DFT results

Calculations on Zr(NEtMe)4 adsorbed on dried amorphous SiO2, with strained, exposed Si and 1.4 free OH per nm² (coverage 0.69 per nm², intact) with HSE06-D3//r2SCAN+rVV10 (remark: the same calculation in r2SCAN+rVV10 missed its lab check; one small patch, and a learned potential made the glass; the surface is metastable, as it has a lower form; at best metastable, as a reacted form is lower in r2SCAN+rVV10) yield a ΔE_ads (negative means binding) of -2.83 eV.